Simulation summary

[r2SCAN with HSE06 band edges] zinc-blende indium mononitride, nitrogen self-interstitial (remark: further charges may be stable): (+/2+) thermodynamic transition level above the valence band edge = 0.45 eV, (+/2+) thermodynamic transition level below the conduction band edge = 0.02 eV
[DFT-HSE06] Li4SrP2 (R-3m), interstitial Li: (0/+) thermodynamic transition level above the valence band edge = 1.62 eV, (0/+) thermodynamic transition level below the conduction band edge = 0.03 eV
[DD-RSH-CAM] AgIn₃P₂Se₂ (P-4m2, #115), antisite selenium on the phosphorus sublattice: (0/+) thermodynamic transition level above the valence band edge = 1.14 eV, (0/+) thermodynamic transition level below the conduction band edge = 0.01 eV
[DFT-HSE06] Ruddlesden-Popper Ca₃Ti₂O₇, oxygen self-interstitial: (0/2+) thermodynamic transition level above the valence band edge = 0.90 eV, (0/2+) thermodynamic transition level below the conduction band edge = 3.16 eV, (2-/0) thermodynamic transition level above the valence band edge = 2.83 eV, (2-/0) thermodynamic transition level below the conduction band edge = 1.23 eV
[r2SCAN+rVV10 with HSE06 band edges] AgGa₂AsSe₂ (I-4m2, #119), nitrogen atom occupying a selenium lattice site: (-/0) thermodynamic transition level above the valence band edge = 0.31 eV, (-/0) thermodynamic transition level below the conduction band edge = 0.61 eV
[DD-RSH-CAM] Ba3W2O9 (R-3c), C on O's site, site 36f at -0.0 0.16 0.09 (remark: further charges may be stable): (2-/+) thermodynamic transition level above the valence band edge = 4.25 eV, (2-/+) thermodynamic transition level below the conduction band edge = 2.21 eV
[DFT-HSE06] HfO2 (Pca21), La on Hf's site next to Sc on Hf's site (remark: the host may rearrange around La_Hf–Sc_Hf(0)): (2-/0) thermodynamic transition level above the valence band edge = 1.32 eV, (2-/0) thermodynamic transition level below the conduction band edge = 4.76 eV
[DFT-HSE06] Mg3HgS4 (Pmn21), S on Hg's site: (2+/3+) thermodynamic transition level above the valence band edge = 0.03 eV, (2+/3+) thermodynamic transition level below the conduction band edge = 3.19 eV, (+/2+) thermodynamic transition level above the valence band edge = 0.48 eV, (+/2+) thermodynamic transition level below the conduction band edge = 2.74 eV, (0/+) thermodynamic transition level above the valence band edge = 0.86 eV, (0/+) thermodynamic transition level below the conduction band edge = 2.36 eV
[r2SCAN+rVV10 with HSE06 band edges] Mg₄SnSe₆ (Cc, #9), hydrogen in an interstitial position: (-/+) thermodynamic transition level above the valence band edge = 1.79 eV, (-/+) thermodynamic transition level below the conduction band edge = 0.89 eV
[DFT-HSE06] Cd₃BeTe₄ (P-43m, #215), cadmium self-interstitial (remark: further charges may be stable): (0/2+) thermodynamic transition level above the valence band edge = 1.14 eV, (0/2+) thermodynamic transition level below the conduction band edge = 0.96 eV
[DFT-HSE06] Na5Hf2F13 (C2/m), F vacancy, site 8j at 0.13 0.27 0.93 (remark: further charges may be stable): (0/+) thermodynamic transition level above the valence band edge = 7.50 eV, (0/+) thermodynamic transition level below the conduction band edge = 1.52 eV, (-/0) thermodynamic transition level above the valence band edge = 8.45 eV, (-/0) thermodynamic transition level below the conduction band edge = 0.58 eV
[DD-RSH-CAM] 3R-molybdenum sulfoselenide (R3m, #160), hydrogen in an interstitial position: (0/+) thermodynamic transition level above the valence band edge = 1.03 eV, (0/+) thermodynamic transition level below the conduction band edge = 0.31 eV, (-/0) thermodynamic transition level above the valence band edge = 1.32 eV, (-/0) thermodynamic transition level below the conduction band edge = 0.02 eV